Calculated properties

crystal & space group & case & theory & remark & result \\
\hline
F$_6$GaY & Fm$\bar{3}$m & - & r2SCAN & - & lattice parameter along the a axis 8.111 Å \\
AlGaNiY & Cmc2$_1$ & - & HSE06 & - & atomic volume 17 Å3/atom \\
ordered Sc$_2$P$_{0.5}$As$_{0.5}$Bi & P2/m & - & revTPSS & - & density of electronic states g(E) within roughly 0.4 eV on either side of the Fermi level 0.329 states/eV per atom \\
AgAl$_5$Ni$_4$(110) & P4/mmm & 6.1 Å slab & HSE06 & - & density of electronic states g(E) within roughly 0.2 eV on either side of the Fermi level 0.324 states/eV per atom \\
CLa$_6$O$_5$(010) & C2/m & 5.5 Å slab & PBEsol & - & γ$_{surf}$ 1.3 J m-2 \\
ordered CrSeCl$_{0.5}$I$_{0.5}$ & Pmm2 & - & r2SCAN+rVV10 & - & atomic volume 24 Å3/atom \\
Cu$_3$SiY$_2$ & Pmm2 & Al replacing Si (AlSi), 1 in every 4 substituted & optB86b-vdW & - & density of electronic states g(E) within roughly 0.4 eV on either side of the Fermi level 0.599 states/eV per atom \\
Zr3PdAl3Ge2 & P31m & - & TM & - & density of electronic states g(E) within roughly 0.4 eV on either side of the Fermi level 0.641 states/eV per atom \\
ordered Sn$_{0.5}$Si$_{3.5}$Ge$_3$C & Imm2 & neutral Sn on the Si site (SnSi) (next to 4 Ge), 32-atom supercell, elemental reference states & r2SCAN & - & E$_{form}$ 1.3 eV \\
Hf3Ti2W3C4 & P3m1 & neutral W-on-Hf antisite (site 2 of 3), 48-atom cell, from the pure elements & SG4 & doubtful: it includes the strain energy of another functional's geometry & E$_{form}$ 0.4 eV \\
Mo$_5$Nb$_6$W & Immm & - & PBEsol & - & ΔE$_f$ -0.1 eV atom⁻¹ \\
Ca2Ni2Ga3 & C2/m & - & r2SCAN & - & ΔE$_f$ -0.5 eV atom⁻¹ \\
LaYBi & P4/nmm & - & PET-MAD-S 1.6 (machine-learned potential) & without LO-TO splitting & top zone-centre optical mode 172 1/cm \\
Al$_2$Pt$_3$ZnZr$_3$ & Amm2 & - & PBEsol & without LO-TO splitting & top zone-centre optical mode 329 1/cm \\
NiO$_3$Tl(100) & Pnma & 10.6 Å slab & HSE06 & - & largest single-site spin moment (m$_{max}$) 1.077 Bohr magnetons \\
chalcopyrite AgGaS$_2$(110) & I$\bar{4}$2d & 12.0 Å slab & LDA & doubtful: it includes the strain energy of another functional's geometry & γ$_{surf}$ 0.5 J m-2 \\